compound  space group  system  theory  calculated electronic band gap [eV]  measured
trigonal SnZnN2  P3m1  -  rev-vdW-DF2  0.00  -
monoclinic PtPdGeSi  Pm  -  rVV10  0.00  -
monoclinic ordered Sn0.25Ge0.75S0.5Se0.5  Pm  +1.6% biaxial strain in the (001) plane  PBE0@PBE  2.11  -
orthorhombic TiSi  Cmmm  +3% biaxial strain in the (001) plane, other dimensions held  LAK  0.00  unstrained TiSi (Pnma): band gap 0 eV (metallic, no gap)
cubic perovskite HgCsF3  -  -  HSE06+D3(BJ)  2.45  -
tetragonal ordered Hf0.8Zr0.2C  I4/mmm  +0.75% biaxial strain in the (001) plane  DFT-PBE  0.00  -
zinc-blende GaN  -  +1.5% biaxial strain in the (001) plane, other dimensions held  DFT-PBE  1.31  unstrained GaN (β, F-43m): band gap 3.23 eV (300 K, direct)
tetragonal PdCoMn  I4mm  -  DFT-r2SCAN  0.00  -
orthorhombic Zn4AuMn3  Cmmm  -  LAK  0.00  -
orthorhombic ordered Sn0.25Ge0.25Si0.5O2  Cmmm  -  HSE06@PBE  4.46  -
monoclinic ordered In0.25Al0.75P  Pm  at 1.5 GPa  GW (G0W0@PBEsol)  2.23  -
W3GePb5  Fmm2  -  WC  0.00  -